Calculated properties

NiAs-type CrTe [P6$_3$/mmc], NM calculation by PBEsol (remark: doubtful) => energy relative to the FM-initialized state 280.7 meV per Cr atom